formula & symmetry & case & method & remark & computed band gap E$_g$ [eV] & expt. \\
\hline
Al$_{2}$GaInN$_{3}$P & Cm & - & PBEsol+D3(BJ) & doubtful: the gap is so narrow that the bands may be crossed or inverted & 0.1 & - \\
potassium metatantalate & #99 & - & GGA-PBEsol & - & 2.1 & KTaO3 (perovskite, Pm-3m): band gap 3.5 eV \\
Y$_2$Ni$_3$(110) slab & #64 & d$_{slab}$ = 6.6 Å & HSE06 & - & 0.0 & - \\
Pt2Pd4In & C2/m & - & LDA & - & 0.0 & - \\
MgGa$_2$SiN$_4$(100) slab & #121 & d$_{slab}$ = 11.4 Å & r²SCAN & - & 0.5 & - \\
RhCo & - & (110) film, about 9 Å thick ({100} on the underlying cubic axes) & HISS & - & 0.0 & - \\
trigonal dilithium hexafluorozirconate(10-10) slab & - & d$_{slab}$ = 12.9 Å & r²SCAN+rVV10 & - & 7.4 & - \\
Mg15Rh3Cu2Hg & C2/m & - & HSE06 & - & 0.0 & - \\
YScTa$_2$Ir$_4$SbP$_3$ & #6 & - & HSE03 & - & 0.9 & - \\
Ni$_5$Cu(11-20) slab & #187 & d$_{slab}$ = 6.1 Å & GGA-PBEsol & - & 0.0 & - \\
Mg$_6$Si$_2$N(111) slab & #225 & d$_{slab}$ = 9.8 Å & r²SCAN+rVV10 & - & 0.4 & - \\
Zn3TlInSe6 & R3 & - & DD-r²SCANH & - & 1.3 & - \\
PtCuAl & - & film with its surfaces parallel to the (110) planes, thickness ≈ 8 Å, Ni substituted for the outermost Cu & HISS & - & 0.0 & - \\
Li$_2$B$_2$Se$_3$S & #5 & - & RS-DDH & - & 3.2 & - \\
InGa$_4$AsSb$_4$(100) slab & #44 & d$_{slab}$ = 8.7 Å & r²SCAN & - & 1.0 & - \\
CaMgIn(001) slab & #62 & d$_{slab}$ = 17.5 Å & r²SCAN & - & 0.0 & - \\
AgCu$_6$Ge & #38 & - & BEEF-vdW & - & 0.0 & - \\
Sc$_3$SiSe(001) slab & #11 & d$_{slab}$ = 15.1 Å & LDA & - & 0.0 & - \\
Y$_2$Cu$_2$O$_5$(010) slab & #12 & d$_{slab}$ = 5.8 Å & MS-B86bl & - & 0.2 & - \\
Nb$_8$Ru(101) slab & #139 & d$_{slab}$ = 9.2 Å & r²SCAN+SOC & - & 0.0 & - \\
Rb$_2$LiCrBr$_6$(10-10) slab & #164 & d$_{slab}$ = 6.3 Å & HISS & - & 3.7 & - \\
CdNiF$_4$ & - & film with its surfaces parallel to the (010) planes, approximately 10 Å in thickness, {110}-oriented in the parent tetragonal frame, chlorine in place of the outermost fluorine & PBEsol+DMFT & - & 3.4 & - \\
GeSi$_5$ & #13 & - & r²SCAN & - & 0.7 & - \\
CsRbAuCl(11-20) slab & #160 & d$_{slab}$ = 14.4 Å & HSE06 & - & 3.1 & - \\